First-principles data

Q: What does r2SCAN give for a neutral Lu interstitial (Lu_i) in cubic LuF3 (space group Pm-3m) (32-atom supercell)?
A: The net spin moment of the cell is 1 μB.

Q: What does PBEsol give for a neutral Co monovacancy (V_Co) in tetragonal CoCu6Al (space group P4/mmm) (32-atom supercell) (remark: doubtful)?
A: The net spin moment of the cell is 0.432 μB.

Task: estimate the r2SCAN+D3(BJ) result for substitutional Ag on the Se site (Ag_Se) in 2H beta-GaSe (1 in every 16 substituted) (remark: doubtful: the moment doesn't fit the electron count, so bands are partly filled on this k-mesh).
Answer: net spin moment of the cell 0.778 μB and largest spin moment on one atom 0.079 μB

Q: What does PBEsol+SOC give for a neutral Sb monovacancy (V_Sb) in monoclinic ScSbO4 (space group P21/c) (24-atom supercell) (remark: doubtful: the moment doesn't fit the electron count, so bands are partly filled on this k-mesh)?
A: The net spin moment of the cell is 3.815 μB, the largest spin moment on one atom is 0.916 μB and the largest orbital moment on one atom, in size is 0.007 μB.

Task: estimate the LDA result for substitutional Pb on the Bi site (Pb_Bi) (site 1 of 4) in triclinic BiBr (space group P-1) (1 in every 16 substituted).
Answer: net spin moment of the cell 0.944 μB and largest spin moment on one atom 0.261 μB

Q: What does HSE06 give for substitutional Si on the Al site (Si_Al) (site 2 of 4) in tetragonal ordered Ga0.125Al0.875P (space group P-42m) (1 in every 14 substituted) (remark: doubtful)?
A: The net spin moment of the cell is 0.000 μB and the largest spin moment on one atom is 0.000 μB.

Q: What does r2SCAN+D3(BJ) give for trigonal In2Al9GeAs2Sb10 (space group P3m1) (middle pair) (remark: doubtful: the moment doesn't fit the electron count, so bands are partly filled on this k-mesh)?
A: The net spin moment of the cell is 1.333 μB and the largest spin moment on one atom is 0.104 μB.

Task: estimate the r2SCAN+SOC result for substitutional Mn on the Si site (Mn_Si) (site 2 of 4) in 8H-SiC (x_Mn = 12.5%).
Answer: net spin moment of the cell 2.948 μB, largest spin moment on one atom 2.977 μB and largest orbital moment on one atom, in size 0.003 μB

Q: What does AM05 give for a neutral Li monovacancy (V_Li) in hexagonal LiBaBi (space group P63/mmc) (24-atom supercell) (remark: doubtful)?
A: The net spin moment of the cell is 0.279 μB and the largest spin moment on one atom is 0.030 μB.

Q: What does LDA give for a neutral Tl interstitial in CsNaTlBi (space group R3m) (32-atom cell) (remark: doubtful)?
A: The net spin moment of the cell is 0.001 μB and the largest spin moment on one atom is 0.000 μB.

Task: estimate the PBEsol result for a neutral P interstitial (P_i) in hexagonal LaPO4 (36-atom supercell).
Answer: net spin moment of the cell 1 μB and largest spin moment on one atom 0.162 μB

Task: estimate the vdW-DF-C09 result for substitutional Ga on the Fe site (Ga_Fe) in trigonal Ba3CaFe2O9 (space group P-3m1) (1 in every 6 substituted).
Answer: net spin moment of the cell 1 μB and largest spin moment on one atom 2.234 μB